At the r2SCAN meta-GGA level, the (0001) surface of MnPd5 (P-62m) shows a γ_surf of 1.48 J m-2. At the HSE06 hybrid DFT level, AgAlCd2Te4 (I-42m) shows an enthalpy of formation of -0.55 eV per atom. According to r2SCAN meta-GGA, CuO2Tm (R-3m) has an average volume per atom of 14.6 Å³ per atom. At the r2SCAN meta-GGA level, the (01-18) surface of Co4Ti3Zn (R-3m) shows a work function Φ of 4.40 eV.